First-principles data

transition-state theory with Eckart tunneling on PW6B95-D3(BJ)//ωB97X-D3(BJ) gives the protonolysis reaction SiCl₄(g) + N₂H₄(g) → SiCl₃NHNH₂(g) + HCl(g) (remark: the same calculation in ωB97M-V missed its lab check on rates) a log10 rate constant (cm3 molecule-1 s-1, 100 °C, high-P limit) of -22.6, a log10 rate constant (cm3 molecule-1 s-1, 200 °C, high-P limit) of -20.8, a log10 rate constant (cm3 molecule-1 s-1, 300 °C, high-P limit) of -19.6 and a log10 rate constant (cm3 molecule-1 s-1, 400 °C, high-P limit) of -18.7.

transition-state theory with Eckart tunneling on CCSD(T)//ωB97X-D3(BJ) gives MoCl₄ + SiH₄ → Mo(SiH₃)Cl₃ + HCl (silylation, gas phase) (remark: not checked against measurements; its basis overbinds saddles with such heavy atoms, so the barrier is probably too low) a log10 rate constant (cm3 molecule-1 s-1, 100 °C, high-P limit) of -31.3, a log10 rate constant (cm3 molecule-1 s-1, 200 °C, high-P limit) of -27.3, a log10 rate constant (cm3 molecule-1 s-1, 300 °C, high-P limit) of -24.6 and a log10 rate constant (cm3 molecule-1 s-1, 400 °C, high-P limit) of -22.7.

transition-state theory with Eckart tunneling on r2SCAN-D4//ωB97X-D3(BJ) gives the gas-phase silylation Si(CH3)4 + SiH4 → CH3Si(CH3)2SiH3 + CH4 (remark: not checked against measurements) a log10 rate constant (cm3 molecule-1 s-1, 100 °C, high-P limit) of -54.8, a log10 rate constant (cm3 molecule-1 s-1, 200 °C, high-P limit) of -45.8, a log10 rate constant (cm3 molecule-1 s-1, 300 °C, high-P limit) of -39.9 and a log10 rate constant (cm3 molecule-1 s-1, 400 °C, high-P limit) of -35.7.

transition-state theory with Eckart tunneling on PW6B95-D3(BJ)//ωB97X-D3(BJ) gives the gas-phase reaction Si(CH3)3(NHSi(CH3)3) + SiH(OSiH3)3 → Si(CH3)3(Si(OSiH3)3) + Si(CH3)3(NH2) (second reactant: a molecular model of a hydride; surface modeled: silica) (remark: not checked against measurements) a log10 rate constant (cm3 molecule-1 s-1, 100 °C, high-P limit) of -46.5, a log10 rate constant (cm3 molecule-1 s-1, 200 °C, high-P limit) of -40.2, a log10 rate constant (cm3 molecule-1 s-1, 300 °C, high-P limit) of -36.1 and a log10 rate constant (cm3 molecule-1 s-1, 400 °C, high-P limit) of -33.2.

transition-state theory with Eckart tunneling on PBE0-D3(BJ)//ωB97X-D3(BJ) gives the gas-phase reaction MoCl5 + cyclo[OSiH2OSiH2OSiH2] → Mo(OSiH2OSiH2OSiH2Cl)Cl4 (second reactant: a molecular model of a siloxane ring of three Si; surface modeled: silica) (remark: not checked against measurements) a log10 rate constant (cm3 molecule-1 s-1, 100 °C, high-P limit) of -22.5, a log10 rate constant (cm3 molecule-1 s-1, 200 °C, high-P limit) of -21.0, a log10 rate constant (cm3 molecule-1 s-1, 300 °C, high-P limit) of -20.0 and a log10 rate constant (cm3 molecule-1 s-1, 400 °C, high-P limit) of -19.3.

transition-state theory with Eckart tunneling on PBE0-D3(BJ)//ωB97X-D3(BJ) predicts that the oxidative addition reaction RuCl₂(CO)₂ + Si₂H₆ → Ru(SiH₃)₂Cl₂(CO)₂ in the gas phase (remark: the same calculation in ωB97M-V missed its lab check on rates; needs a change of spin, so may be far slower; may be far slower at low pressure; a path in another spin may be far faster) has a log10 k (k in cm³ molecule⁻¹ s⁻¹, 100 °C, triplet path, high-pressure limit) of -23.0, a log10 k (k in cm³ molecule⁻¹ s⁻¹, 200 °C, triplet path, high-pressure limit) of -21.1, a log10 k (k in cm³ molecule⁻¹ s⁻¹, 300 °C, triplet path, high-pressure limit) of -19.8 and a log10 k (k in cm³ molecule⁻¹ s⁻¹, 400 °C, triplet path, high-pressure limit) of -18.9.

transition-state theory with Eckart tunneling on ωB97M-V//ωB97X-D3(BJ) predicts that the gas-phase ligand exchange Ni(CH2CHCH2)2 + SiH2Cl2 → Ni(CH2CHCH2)Cl + SiH2ClCH2CHCH2 (remark: not checked against measurements) has a log10 rate constant (cm3 molecule-1 s-1, 100 °C, high-P limit) of -26.0, a log10 rate constant (cm3 molecule-1 s-1, 200 °C, high-P limit) of -23.7, a log10 rate constant (cm3 molecule-1 s-1, 300 °C, high-P limit) of -22.2 and a log10 rate constant (cm3 molecule-1 s-1, 400 °C, high-P limit) of -21.1.

transition-state theory with Eckart tunneling on ωB97M-V//ωB97X-D3(BJ) gives the gas-phase addition MoO2(acac)2 + H2 → MoH(O)(acac)2(OH) (acac: acetylacetonate) (remark: not checked against measurements; may be far slower at low pressure) a log10 rate constant (cm3 molecule-1 s-1, 100 °C, high-P limit) of -42.0, a log10 rate constant (cm3 molecule-1 s-1, 200 °C, high-P limit) of -36.0, a log10 rate constant (cm3 molecule-1 s-1, 300 °C, high-P limit) of -32.0 and a log10 rate constant (cm3 molecule-1 s-1, 400 °C, high-P limit) of -29.1.

transition-state theory with Eckart tunneling on ωB97M-V//ωB97X-D3(BJ) gives the gas-phase reaction HfCpCl3 + Si(OH)2(OSiH3)2 → Hf(OSi(OH)(OSiH3)2)CpCl2 + HCl (second reactant: a molecular model of a geminal silanol; surface modeled: silica) (remark: not checked against measurements; overstated, as the saddle lies below the reactants) a log10 rate constant (cm3 molecule-1 s-1, 100 °C, high-P limit) of -17.0, a log10 rate constant (cm3 molecule-1 s-1, 200 °C, high-P limit) of -17.2, a log10 rate constant (cm3 molecule-1 s-1, 300 °C, high-P limit) of -17.3 and a log10 rate constant (cm3 molecule-1 s-1, 400 °C, high-P limit) of -17.3.

transition-state theory with Eckart tunneling on PBE0-D3(BJ)//ωB97X-D3(BJ) predicts that the gas-phase abstraction Ta((CH3)3CN)(N(CH3)2)3 + H → Ta((CH3)3CN)(CH3NCH2)(N(CH3)2)2 + H2 (remark: not checked against measurements) has a log10 rate constant (cm3 molecule-1 s-1, 100 °C, high-P limit) of -10.5, a log10 rate constant (cm3 molecule-1 s-1, 200 °C, high-P limit) of -10.4, a log10 rate constant (cm3 molecule-1 s-1, 300 °C, high-P limit) of -10.3 and a log10 rate constant (cm3 molecule-1 s-1, 400 °C, high-P limit) of -10.2.

transition-state theory with Eckart tunneling on ωB97M-V//ωB97X-D3(BJ) gives the vapor-phase conversion of RhCl(PF₃)₂ and CH₃ into Rh(PF₃)₂ and CH₃Cl by an abstraction mechanism (remark: not checked against measurements) a log10 rate constant (cm3 molecule-1 s-1, 100 °C, high-P limit) of -16.5, a log10 rate constant (cm3 molecule-1 s-1, 200 °C, high-P limit) of -15.8, a log10 rate constant (cm3 molecule-1 s-1, 300 °C, high-P limit) of -15.3 and a log10 rate constant (cm3 molecule-1 s-1, 400 °C, high-P limit) of -14.9.

transition-state theory with Eckart tunneling on ωB97M-V//ωB97X-D3(BJ) gives the vapor-phase abstraction reaction of InF₃ with hydrogen atoms producing InF₂ and HF (remark: overstated, as the saddle lies below the reactants) a log10 rate constant (cm3 molecule-1 s-1, 100 °C, high-P limit) of -10.7, a log10 rate constant (cm3 molecule-1 s-1, 200 °C, high-P limit) of -10.6, a log10 rate constant (cm3 molecule-1 s-1, 300 °C, high-P limit) of -10.5 and a log10 rate constant (cm3 molecule-1 s-1, 400 °C, high-P limit) of -10.4.

transition-state theory with Eckart tunneling on PW6B95-D3(BJ)//ωB97X-D3(BJ) gives the homogeneous gas reaction of WOCl₄ with CO yielding WCl₄ and CO₂ by transfer of an oxygen atom (remark: the same calculation in ωB97M-V missed its lab check on rates; part of the path wasn't followed, so the barrier may be higher; needs a change of spin, so may be far slower; a far lower saddle may exist; strong spin-orbit coupling is left out) a log10 of the high-pressure-limit rate constant (cm³ molecule⁻¹ s⁻¹) for the singlet pathway at 100 °C of -34.7, a log10 of the high-pressure-limit rate constant (cm³ molecule⁻¹ s⁻¹) for the singlet pathway at 200 °C of -30.2, a log10 of the high-pressure-limit rate constant (cm³ molecule⁻¹ s⁻¹) for the singlet pathway at 300 °C of -27.3 and a log10 of the high-pressure-limit rate constant (cm³ molecule⁻¹ s⁻¹) for the singlet pathway at 400 °C of -25.2.

transition-state theory with Eckart tunneling on PW6B95-D3(BJ)//ωB97X-D3(BJ) gives the protonolysis reaction Ga(CH₃)₃(g) + HCOOH(g) → Ga(HCOO)(CH₃)₂(g) + CH₄(g) (remark: the same calculation in ωB97M-V missed its lab check on rates; overstated, as the saddle lies below the reactants) a log10 rate constant (cm3 molecule-1 s-1, 100 °C, high-P limit) of -12.3, a log10 rate constant (cm3 molecule-1 s-1, 200 °C, high-P limit) of -12.8, a log10 rate constant (cm3 molecule-1 s-1, 300 °C, high-P limit) of -13.0 and a log10 rate constant (cm3 molecule-1 s-1, 400 °C, high-P limit) of -13.1.

transition-state theory with Eckart tunneling on PBE0-D3(BJ)//ωB97X-D3(BJ) gives the ligand redistribution MoCl₄(g) + Zn(C₂H₅)₂(g) → Mo(C₂H₅)Cl₃(g) + Zn(C₂H₅)Cl(g) (remark: not checked against measurements; a lower saddle may exist; overstated, as the saddle lies below the reactants) a log10 rate constant (cm3 molecule-1 s-1, 100 °C, high-P limit) of -14.5, a log10 rate constant (cm3 molecule-1 s-1, 200 °C, high-P limit) of -14.7, a log10 rate constant (cm3 molecule-1 s-1, 300 °C, high-P limit) of -14.8 and a log10 rate constant (cm3 molecule-1 s-1, 400 °C, high-P limit) of -14.8.

transition-state theory with Eckart tunneling on r2SCAN-D4//ωB97X-D3(BJ) gives the oxidative addition reaction Rh(CH₂CHCH₂)(CO)₂ + H₂O → RhH(CH₂CHCH₂)(OH)(CO)₂ in the gas phase (remark: the same calculation in ωB97M-V missed its lab check on rates; may be far slower at low pressure) a log10 rate constant (cm3 molecule-1 s-1, 100 °C, high-P limit) of -33.8, a log10 rate constant (cm3 molecule-1 s-1, 200 °C, high-P limit) of -29.5, a log10 rate constant (cm3 molecule-1 s-1, 300 °C, high-P limit) of -26.7 and a log10 rate constant (cm3 molecule-1 s-1, 400 °C, high-P limit) of -24.6.

transition-state theory with Eckart tunneling on PW6B95-D3(BJ)//ωB97X-D3(BJ) gives the gas-phase oxidative addition Ru(chd)(CO)2 + H2 → RuH2(chd)(CO)2 (chd: 1,3-cyclohexadiene) (remark: the same calculation in ωB97M-V missed its lab check on rates; in ωB97M-V at 300 °C it's limited by collisions, so only an upper bound; a lower saddle may exist; overstated, as the saddle lies below the reactants; may be far slower at low pressure) a log10 rate constant (cm3 molecule-1 s-1, 100 °C, high-P limit) of -9.1, a log10 rate constant (cm3 molecule-1 s-1, 200 °C, high-P limit) of -9.7, a log10 rate constant (cm3 molecule-1 s-1, 300 °C, high-P limit) of -10.1 and a log10 rate constant (cm3 molecule-1 s-1, 400 °C, high-P limit) of -10.4.

transition-state theory with Eckart tunneling on ωB97M-V//ωB97X-D3(BJ) predicts that the gas-phase reaction Si(CH3)3(N(CH3)2) + Si(NH2)(OSiH3)3 → Si(CH3)3(NHSi(OSiH3)3) + HN(CH3)2 (second reactant: a molecular model of an amino group on oxide; surface modeled: silicon oxynitride) (remark: not checked against measurements) has a log10 rate constant (cm3 molecule-1 s-1, 100 °C, high-P limit) of -32.1, a log10 rate constant (cm3 molecule-1 s-1, 200 °C, high-P limit) of -29.1, a log10 rate constant (cm3 molecule-1 s-1, 300 °C, high-P limit) of -27.1 and a log10 rate constant (cm3 molecule-1 s-1, 400 °C, high-P limit) of -25.7.

transition-state theory with Eckart tunneling on PW6B95-D3(BJ)//ωB97X-D3(BJ) predicts that the oxidative addition reaction MoBr₄ + H₂ → MoH₂Br₄ in the gas phase (remark: the same calculation in ωB97M-V missed its lab check on rates; part of the path wasn't followed, so the barrier may be higher; needs a change of spin, so may be far slower; may be far slower at low pressure; a path in another spin may be far faster) has a log10 of the high-pressure-limit rate constant (cm³ molecule⁻¹ s⁻¹) for the singlet pathway at 100 °C of -37.1, a log10 of the high-pressure-limit rate constant (cm³ molecule⁻¹ s⁻¹) for the singlet pathway at 200 °C of -31.7, a log10 of the high-pressure-limit rate constant (cm³ molecule⁻¹ s⁻¹) for the singlet pathway at 300 °C of -28.2 and a log10 of the high-pressure-limit rate constant (cm³ molecule⁻¹ s⁻¹) for the singlet pathway at 400 °C of -25.8.

transition-state theory with Eckart tunneling on PBE0-D3(BJ)//ωB97X-D3(BJ) predicts that the gas-phase protolysis TiCl4 + (CH3)2NNH2 → Ti(CH3N(CH3)NH)Cl3 + HCl (remark: the same calculation in ωB97M-V missed its lab check on rates) has a log10 rate constant (cm3 molecule-1 s-1, 100 °C, high-P limit) of -15.5, a log10 rate constant (cm3 molecule-1 s-1, 200 °C, high-P limit) of -15.3, a log10 rate constant (cm3 molecule-1 s-1, 300 °C, high-P limit) of -15.2 and a log10 rate constant (cm3 molecule-1 s-1, 400 °C, high-P limit) of -15.1.

transition-state theory with Eckart tunneling on ωB97M-V//ωB97X-D3(BJ) predicts that the protonolysis reaction MoOF₄(g) + CH₃OH(g) → MoO(CH₃O)F₃(g) + HF(g) (remark: this method missed its lab check on rates) has a log10 rate constant (cm3 molecule-1 s-1, 100 °C, high-P limit) of -15.3, a log10 rate constant (cm3 molecule-1 s-1, 200 °C, high-P limit) of -15.0, a log10 rate constant (cm3 molecule-1 s-1, 300 °C, high-P limit) of -14.8 and a log10 rate constant (cm3 molecule-1 s-1, 400 °C, high-P limit) of -14.6.

transition-state theory with Eckart tunneling on PBE0-D3(BJ)//ωB97X-D3(BJ) (ωB97X-V for some structures) predicts that the gas-phase oxidative addition Ru(PhEt) + H2O → RuH(PhEt)(OH) (PhEt: ethylbenzene) (remark: the same calculation in ωB97M-V missed its lab check on rates; needs a change of spin, so may be far slower; may be far slower at low pressure) has a log10 of the high-pressure-limit rate constant (cm³ molecule⁻¹ s⁻¹) for the singlet pathway at 100 °C of -17.0, a log10 of the high-pressure-limit rate constant (cm³ molecule⁻¹ s⁻¹) for the singlet pathway at 200 °C of -16.4, a log10 of the high-pressure-limit rate constant (cm³ molecule⁻¹ s⁻¹) for the singlet pathway at 300 °C of -15.9 and a log10 of the high-pressure-limit rate constant (cm³ molecule⁻¹ s⁻¹) for the singlet pathway at 400 °C of -15.6.

transition-state theory with Eckart tunneling on PW6B95-D3(BJ)//ωB97X-D3(BJ) gives the gas-phase protolysis Ir(acac)(cod) + N2H4 → Ir(NH2NH)(cod) + Hacac (Hacac: acetylacetone (enol), acac: acetylacetonate, cod: 1,5-cyclooctadiene) (remark: the same calculation in ωB97M-V missed its lab check on rates) a log10 rate constant (cm3 molecule-1 s-1, 100 °C, high-P limit) of -26.2, a log10 rate constant (cm3 molecule-1 s-1, 200 °C, high-P limit) of -23.7, a log10 rate constant (cm3 molecule-1 s-1, 300 °C, high-P limit) of -22.1 and a log10 rate constant (cm3 molecule-1 s-1, 400 °C, high-P limit) of -20.9.

transition-state theory with Eckart tunneling on ωB97M-V//ωB97X-D3(BJ) gives the gas-phase reaction MoCl5 + cyclo[OSiH2OSiH2OSiH2OSiH2] → Mo(OSiH2OSiH2OSiH2OSiH2Cl)Cl4 (second reactant: a molecular model of a siloxane ring of four Si; surface modeled: silica) (remark: not checked against measurements) a log10 rate constant (cm3 molecule-1 s-1, 100 °C, high-P limit) of -23.0, a log10 rate constant (cm3 molecule-1 s-1, 200 °C, high-P limit) of -21.6, a log10 rate constant (cm3 molecule-1 s-1, 300 °C, high-P limit) of -20.7 and a log10 rate constant (cm3 molecule-1 s-1, 400 °C, high-P limit) of -20.0.

transition-state theory with Eckart tunneling on CCSD(T)//ωB97X-D3(BJ) gives the gas-phase reaction between WOF₄ and SiCl₂ yielding the insertion product WO(SiCl₂F)F₃ (remark: the same calculation in ωB97M-V missed its lab check on rates; overstated, as the saddle lies below the reactants; may be far slower at low pressure; its basis overbinds saddles with such heavy atoms, so the barrier is probably too low) a log10 rate constant (cm3 molecule-1 s-1, 100 °C, high-P limit) of -13.3, a log10 rate constant (cm3 molecule-1 s-1, 200 °C, high-P limit) of -13.6, a log10 rate constant (cm3 molecule-1 s-1, 300 °C, high-P limit) of -13.8 and a log10 rate constant (cm3 molecule-1 s-1, 400 °C, high-P limit) of -13.9.

transition-state theory with Eckart tunneling on PBE0-D3(BJ)//ωB97X-D3(BJ) predicts that the gas-phase reaction MoCl5 + SiH(NH2)3 → MoHCl4 + SiCl(NH2)3 (second reactant: a molecular model of a hydride on nitride; surface modeled: silicon nitride) (remark: not checked against measurements; overstated, as the saddle lies below the reactants) has a log10 rate constant (cm3 molecule-1 s-1, 100 °C, high-P limit) of -14.4, a log10 rate constant (cm3 molecule-1 s-1, 200 °C, high-P limit) of -14.8, a log10 rate constant (cm3 molecule-1 s-1, 300 °C, high-P limit) of -15.0 and a log10 rate constant (cm3 molecule-1 s-1, 400 °C, high-P limit) of -15.1.

transition-state theory with Eckart tunneling on PBE0-D3(BJ)//ωB97X-D3(BJ) predicts that the gas-phase abstraction ZnCl2 + CH3 → ZnCl + CH3Cl has a log10 rate constant (cm3 molecule-1 s-1, 100 °C, high-P limit) of -22.7, a log10 rate constant (cm3 molecule-1 s-1, 200 °C, high-P limit) of -20.3, a log10 rate constant (cm3 molecule-1 s-1, 300 °C, high-P limit) of -18.7 and a log10 rate constant (cm3 molecule-1 s-1, 400 °C, high-P limit) of -17.6.

transition-state theory with Eckart tunneling on r2SCAN-D4//ωB97X-D3(BJ) gives the gas-phase reaction Hf(CH3O)3Cp + SiH(NH2)3 → HfH(CH3O)2Cp + Si(NH2)3(OCH3) (second reactant: a molecular model of a hydride on nitride; surface modeled: silicon nitride) (remark: not checked against measurements; another of the model's groups binds in the highest saddle, which may lie too low; overstated, as the saddle lies below the reactants) a log10 rate constant (cm3 molecule-1 s-1, 100 °C, high-P limit) of -17.9, a log10 rate constant (cm3 molecule-1 s-1, 200 °C, high-P limit) of -17.8, a log10 rate constant (cm3 molecule-1 s-1, 300 °C, high-P limit) of -17.7 and a log10 rate constant (cm3 molecule-1 s-1, 400 °C, high-P limit) of -17.6.

transition-state theory with Eckart tunneling on PBE0-D3(BJ)//ωB97X-D3(BJ) gives the gas-phase reaction Hf(N(CH3)2)3Cp + SiH3NHSiH3 → Hf(N(SiH3)2)(N(CH3)2)3 + CpH (second reactant: a molecular model of an imide bridge; surface modeled: silicon nitride) (remark: not checked against measurements) a log10 rate constant (cm3 molecule-1 s-1, 100 °C, high-P limit) of -29.1, a log10 rate constant (cm3 molecule-1 s-1, 200 °C, high-P limit) of -26.5, a log10 rate constant (cm3 molecule-1 s-1, 300 °C, high-P limit) of -24.8 and a log10 rate constant (cm3 molecule-1 s-1, 400 °C, high-P limit) of -23.5.

transition-state theory with Eckart tunneling on PW6B95-D3(BJ)//ωB97X-D3(BJ) gives the gas-phase reaction Hf(CH3)2Cp2 + SiH3NHSiH3 → Hf(N(SiH3)2)(CH3)Cp2 + CH4 (second reactant: a molecular model of an imide bridge; surface modeled: silicon nitride) (remark: not checked against measurements) a log10 rate constant (cm3 molecule-1 s-1, 100 °C, high-P limit) of -23.7, a log10 rate constant (cm3 molecule-1 s-1, 200 °C, high-P limit) of -22.4, a log10 rate constant (cm3 molecule-1 s-1, 300 °C, high-P limit) of -21.6 and a log10 rate constant (cm3 molecule-1 s-1, 400 °C, high-P limit) of -20.9.

transition-state theory with Eckart tunneling on PW6B95-D3(BJ)//ωB97X-D3(BJ) predicts that the gas-phase reaction Hf(CH3O)(MeCp)2(CH3) + cyclo[NHSiH2NHSiH2] → Hf(NHSiH2NHSiH2CH3)(CH3O)(MeCp)2 (second reactant: a molecular model of a silazane ring of two Si; surface modeled: silicon nitride) (remark: not checked against measurements; a structure keeps a stray imaginary mode) has a log10 rate constant (cm3 molecule-1 s-1, 100 °C, high-P limit) of -24.5, a log10 rate constant (cm3 molecule-1 s-1, 200 °C, high-P limit) of -22.9, a log10 rate constant (cm3 molecule-1 s-1, 300 °C, high-P limit) of -21.8 and a log10 rate constant (cm3 molecule-1 s-1, 400 °C, high-P limit) of -21.0.

transition-state theory with Eckart tunneling on r2SCAN-D4//ωB97X-D3(BJ) predicts that the gas-phase ligand exchange MoH2Cp2 + SiH2Cl2 → MoHCp2Cl + SiH3Cl (remark: not checked against measurements) has a log10 rate constant (cm3 molecule-1 s-1, 100 °C, high-P limit) of -32.4, a log10 rate constant (cm3 molecule-1 s-1, 200 °C, high-P limit) of -28.6, a log10 rate constant (cm3 molecule-1 s-1, 300 °C, high-P limit) of -26.1 and a log10 rate constant (cm3 molecule-1 s-1, 400 °C, high-P limit) of -24.4.